We ran HSE06 on a neutral Cu vacancy in Ag2CuVTe4 (space group P-42m) (32-atom cell) and found that its computed widest gap near the Fermi level is 1.179 eV and its computed gap between filled and empty levels is 0.000 eV.
We ran r²SCAN on a F-for-O substitution (4-fold site) in O8SiZr3 (space group I-42m, tetragonal) (1 in every 32 substituted) and found that its computed widest gap near the Fermi level is 4.248 eV and its computed gap between filled and empty levels is 0.118 eV.